Computed values

Q: What does LDA (CP2K, on a learned potential's structure) give for a (20-23) grain boundary in Ru with O in hole 3?
A: The specific resistance is 0.8704 fΩ m².

Q: What does DFT-r2SCAN give for a Σ17(410) grain boundary in Cu with S for its tight atom?
A: The segregation energy per defect is -0.975 eV, the boundary energy is 0.387 J/m², the excess volume is 0.839 Å and the specific resistance is 0.6338 fΩ m².

Q: What does DFT-r2SCAN give for substitutional P on Si site 4 (5 Ti and 3 Si neighbors) in the film of the amorphous Ti0.50Si0.50/Si contact (sample 14)?
A: The volume added by the dopant is -0.194 Å³, the energy left once the dopant is taken out is -0.00012 eV and the volume change left once the dopant is taken out, in size is 0.21 Å³.

Task: estimate the PET-MAD (a learned potential) result for a (10-15) grain boundary in Ru with interstitial S at site 1, substitutional S at the loose site and substitutional C at the tight site.
Answer: segregation energy per defect -1.11 eV, boundary energy 0.0762 J/m² and excess volume 1.04 Å

Task: estimate the HSE06 (CP2K, on relaxed structures, arrangements: 3, mesh: 1) result for interfacial N migration in Si(111)/SiO2 (model A, path O-Si⁴⁺-O, site 1, Si-O-Si angles 117°, 117°).
Answer: energy change in the hop -0.640 eV and migration barrier 1.73 eV

Task: estimate the PET-MAD (a learned potential) result for the Σ = 11 (332) boundary in molybdenum with oxygen segregated to the large-volume substitutional site.
Answer: segregation energy per defect -0.799 eV and excess volume 0.935 Å

Task: estimate the r2SCAN (VASP, relaxed) result for substitutional Se on Si site 6 (5 Ti and 1 Si neighbors) in the film of the amorphous Ti0.50Si0.50/Si contact (sample 10).
Answer: segregation energy from the bulk -1.69 eV, shift of the electron barrier 0.0314 eV and volume added by the dopant -0.231 Å³

Task: estimate the PET-MAD (a learned potential) result for Ge hopping along O-Si⁴⁺-O at a Si(001)/SiO2 interface, model A (around 18: Si-O-Si 144° and 154°).
Answer: formation energy relative to the atom in crystalline Si 3.19 eV and migration barrier 1.28 eV